DFT results

We ran r2SCAN+D3(BJ) on Hf$_3$SSe$_2$Te$_3$ (P3m1) (under biaxial strain of -3% in the (0001) plane) and found that its cell volume per atom is 26.1 Å³/atom.
We ran HSEsol on CuIr$_2$Ru (P4/mmm) and found that its cell volume per atom is 13.0 Å³/atom.
We ran HSE06 hybrid DFT on vanadium diphosphide (C2/m) (ε_[001] = -1.6%, uniaxial) and found that its cell volume per atom is 13.1 Å³/atom.
We ran HSE06+D3 on InS$_3$Sc (P2$_1$/m) (ε_[010] = +1.5%, uniaxial) and found that its cell volume per atom is 24.9 Å³/atom.
When Ta3InC (Cmcm) is calculated with HSE06 hybrid DFT, the cell volume per atom is 16.0 Å³/atom.
When CGe$_8$Si (Imm2) (under biaxial strain of -3.6% in the (001) plane) is calculated with vdW-DF-C09, the cell volume per atom is 19.9 Å³/atom.
When Ga$_3$InP$_3$Sb (R3m) is calculated with PET-OMAD-S (machine-learned potential), the cell volume per atom is 23.4 Å³/atom.
When Ga$_3$SrZn$_2$ (P6/mmm) is calculated with vdW-DF3-opt1, the cell volume per atom is 19.3 Å³/atom.
When RuSi$_2$V$_5$ (P$\bar{4}$m2) is calculated with r2SCAN meta-GGA, the cell volume per atom is 12.7 Å³/atom.
When I$_4$LiNa$_2$Tl (Cmmm) is calculated with r2SCAN+D3(BJ), the cell volume per atom is 33.5 Å³/atom.
When hexagonal Fe$_2$Ge is calculated with HSE06 hybrid DFT (remark: doubtful), the cell volume per atom is 13.5 Å³/atom.
When Ba$_3$MgO (Pm$\bar{3}$m) (under biaxial strain of +1% in the (001) plane) is calculated with HSE06 hybrid DFT, the cell volume per atom is 35.2 Å³/atom.